Calculated properties

| Compound | System | Method | Reacting Hf-O distance at the transition state [Å] | Reacting Hf-N distance at the transition state [Å] | Reacting N-Ru distance at the transition state [Å] |
|---|---|---|---|---|---|
| bare Ru(0001) | reaction [C3H7O]* + Hf(NMe2)4 → NMe2* + [C3H7O]Hf(NMe2)3 (Hf(NMe2)4 = tetrakis(dimethylamido)hafnium) at a full inhibitor layer of isopropanol (bound by iPrOH → C3H7O* + ½ H2; 3.8 per nm²), 1.57 nm² cell | r2SCAN+rVV10 | 2.01 | 2.40 | 3.15 |